Simulation summary

We ran PBEsol on the band of the C-H stretch of CH bonded to two C and Co (the lower in wavenumber of 2 such; 2 modes per cell) at the reacting site after the step CoCp(CO)2 → Co(C5H5)(CO)* + CO* on clean Mo(110) (A_cell = 1.1 nm²) (remark: such values missed their lab check in r2SCAN+rVV10; the product may have lower forms) and found that its mean harmonic wavenumber weighted by IR intensity is 3022 1/cm.
We ran rev-vdW-DF2 on the band of the skeletal bend at C bonded to O and Ru (mixed with the skeletal bend at Ru bonded to six C and O; the highest in wavenumber of 3 such; 2 modes per cell) at the reacting site after the step Ru(chd)(CO)3 → Ru(chd)(CO)2* + CO (chd = 1,3-cyclohexadiene) on low-cristobalite SiO2(101) (single-silanol coverage: 4.9 nm⁻²) (A_cell = 1.6 nm²) (remark: such values missed their lab check in r2SCAN+rVV10; the product may have lower forms) and found that its mean harmonic wavenumber weighted by IR intensity is 557 1/cm.
We ran rev-vdW-DF2 on the band of the antisymmetric deformation of CH3 bonded to O (2 modes per cell) at the reacting site before the step OMe* + H* → MeOH (earlier: MeOH dissociates at a bond to H) on clean Rh(111) (A_cell = 1.0 nm²) (remark: such values missed their lab check in r2SCAN+rVV10) and found that its mean harmonic wavenumber weighted by IR intensity is 1419 1/cm.
We ran r2SCAN on aluminum replacing gallium in wurtzite GaN (P63mc) (charge 0, C3v symmetry, local vibrational mode: the 2nd highest of 2, in a phonon gap) (remark: its lab check passed, but had no case like this) and found that its harmonic frequency ω is 390 1/cm.
When the band of the symmetric C-H stretch of CH3 bonded to C (2 modes per cell) at the reacting site after the step SiH3(NiPr2) → SiH3* + NiPr2* on clean Ru(0001) (A_cell = 1.0 nm²) is calculated with r2SCAN+rVV10 (remark: such values missed their lab check in r2SCAN+rVV10; the product may have lower forms), the mean harmonic wavenumber weighted by IR intensity is 3028 1/cm, the anharmonic wavenumber ν̃_anh (Morse approximation) is 2900 1/cm and the harmonic frequency with H replaced by D is 2176 1/cm.
When the band of the bend of OH bonded to Ga and In (the 3rd highest in wavenumber of 3 such; one mode per cell) at the reacting site after the step O-H* + MoO2Cl2 → O-MoO2Cl* + HCl on a-InGaZnO4 terminated by OH at an areal density of 6.9 nm⁻² (A_cell = 1.2 nm²) is calculated with PBEsol (remark: such values missed their lab check in r2SCAN+rVV10; one small patch, and a learned potential made the glass; the product may have lower forms), the harmonic frequency ω is 697 1/cm.
When selenium replacing arsenic neighboring silicon replacing arsenic in zinc blende GaAs (charge 0, Cs symmetry, local vibrational mode: the highest of 3) is calculated with HSE06 at r2SCAN's lattice, the vibrational wavenumber in the harmonic approximation using a cell with 64 sites and a single k point is 404 1/cm.
We ran rev-vdW-DF2 on the band of the Si-H stretch of SiH bonded to three Si (2 modes per cell) at the reacting site after the step SiHCl3(g) → SiHCl2* + Cl* (at two neighbouring top atoms (bare Si and bare Si)) on otherwise H-passivated (111) surface of Si (A_cell = 1.2 nm²) (remark: the product may have lower forms) and found that its mean harmonic wavenumber weighted by IR intensity is 2109 1/cm.